Computed values

an extra Rh atom in amorphous Si2N2O, charge 0, mean over cells' lowest sites / PBEsol on r2SCAN geometries (remark: not checked against measurements; a learned potential made the glass; the guest binds to a flaw of the glass in some cells) / solution energy (against bulk Rh): 2.12 eV / solution energy (against a free Rh atom): -4.56 eV
CH3 on Al-terminated Al3Ti(110) with 3.6 preadsorbed CH3CH(CH3)O per nm², cell cross-section 1.4 nm^2 / optB88-vdW//rev-vdW-DF2 (remark: the same calculation in rev-vdW-DF2 missed its lab check on clean surfaces) / adsorption energy (negative if bound): -1.97 eV / change in adsorption energy from the clean surface (positive if weaker): -0.02 eV
gaseous C15H30N3S6Sb (SMILES CCN(CC)C(=S)[S][Sb]([S]C(=S)N(CC)CC)[S]C(=S)N(CC)CC), corresponding to the crystal of space group P21/c with a primitive cell of 4 formula units, using an ordered model of the disorder / rev-vdW-DF2 / lowest harmonic wavenumber: 11 cm-1
In-Zn-O in the amorphous phase (In:Zn at. ratio 1:2), In atom (bonded to 5 O; 3.51 Å from the defect) at an O vacancy (charge 0; the missing O was bonded to 1 In and 3 Zn; nearest metals Zn at 1.7 Å, Zn at 1.8 Å, In at 2.2 Å, Zn at 2.7 Å and In at 3.0 Å) / LAK on r2SCAN geometries (remark: such values missed their lab check, which had only other elements; a learned potential made the glass; it may ionize in a larger cell; includes a lasting rearrangement of the glass) / quadrupole coupling C_Q of ¹¹⁵In: -273 MHz
Mn_4 cluster on the bare TiSi2(001) surface of the C54 phase, before reaction with the surface / r2SCAN+rVV10 (remark: this method missed its lab check; rests on an intact structure that is metastable against reacting with the surface; its magnetic state differs between methods; the thin slab distorts; the surface is metastable, as it has a lower form) / energy of the heaped or upright form less the flat-lying form: 1.08 eV
gas-phase addition Mo((CH3)3CN)2Cl2 + NH3 → Mo((CH3)3CNH)((CH3)3CN)(NH2)Cl2 / transition-state theory with Eckart tunneling on PBE0-D3(BJ)//ωB97X-D3(BJ) (remark: not checked against measurements; may be far slower at low pressure) / log10 of the rate constant in cm³ molecule⁻¹ s⁻¹ (100 °C, high-pressure limit): -24.5 / log10 of the rate constant in cm³ molecule⁻¹ s⁻¹ (200 °C, high-pressure limit): -22.5 / log10 of the rate constant in cm³ molecule⁻¹ s⁻¹ (300 °C, high-pressure limit): -21.0 / log10 of the rate constant in cm³ molecule⁻¹ s⁻¹ (400 °C, high-pressure limit): -19.9
Ga-Zn-O in the amorphous phase (Ga:Zn at. ratio 5:1), O atom (bonded to 3 Ga; 3.75 Å from the defect) at an O vacancy (charge 0; the missing O was bonded to 2 Ga and 1 Zn; nearest metals Ga at 1.6 Å, Ga at 1.7 Å, Zn at 2.6 Å, Ga at 3.0 Å and Ga at 3.3 Å) / HSE06 on r2SCAN geometries (remark: such values missed their lab check; a learned potential made the glass) / quadrupole coupling C_Q of ¹⁷O: 5.75 MHz
surface of amorphous InGaZnO4, initially clean, on which O atoms at an areal density of 3.4 nm⁻² have each been replaced with 2 F, removal of one surface atom as GaF3(g), 1.16 nm^2 surface supercell / r2SCAN+rVV10 (remark: not checked against measurements; a rebuilt layer, which a real surface needn't reach; an upper bound; one patch of a glass that a learned potential made) / removal energy (at the easiest site found, with any ligands taken from the surface): 6.18 eV
monolayer of MoS2, then modified (S replaced by 2 O: 2.9 per nm²), recoil ejection of S from the surface, kick along the outward normal to the S atom, which has 4 S-Mo bonds to the surface and lies 2.17 Å below the highest atom, 1.40 nm² cell at 0 K / r2SCAN / mean length of its S-Mo bonds to the surface (before the kick): 2.51 Å / Bader charge of the kicked S (before the kick): -0.69 e / mean Bader charge of the Mo bonded to it (before the kick): 1.42 e
polar orthorhombic (Pca21) ZrO2 with Ce on 6.25% of the cation sites, +2% biaxial strain relative to the polar phase's (001) plane, lowest-energy orientation for this phase, one Zr30Ce2O64 SQS cell / r2SCAN+rVV10 (remark: not checked against measurements) / shortest edge of the pseudocubic cell: 5.026 Å / middle edge of the pseudocubic cell: 5.189 Å / longest edge of the pseudocubic cell: 5.394 Å
Si, Bi–vacancy pair (E center) (BiSi–VSi), charge-state-specific ground-state geometry / r2SCAN (remark: the spin is unsure) / transition level above valence band (+1/0): 0.02 eV / pressure coefficient of the transition level's height above the valence band (+1/0): 0 meV/GPa / pressure coefficient of the transition level's depth below the conduction band (+1/0): -18 meV/GPa
corundum (Al2O3), W at an interstitial site (W(i)), μ_tot(q = +1) = 1 μB, μ_tot(q = 0) = 0 μB / HSE06 (remark: such values missed their lab check) / relaxation energy (charge +1, from the geometry of charge 0): 1.10 eV / Huang Rhys factor (charge +1, from the geometry of charge 0): 13 / effective phonon energy (charge +1, along the +1/0 configuration coordinate): 77 meV / relaxation energy (charge 0, from the geometry of charge +1): 1.08 eV / Huang Rhys factor (charge 0, from the geometry of charge +1): 13 / effective phonon energy (charge 0, along the +1/0 configuration coordinate): 76 meV